First-principles data

Compound; Space group; Theory; Computed band-gap energy [eV]
Hf1 O8 Si2 Sn1; I-4m2, no. 119; PBE0@PBE; 5.52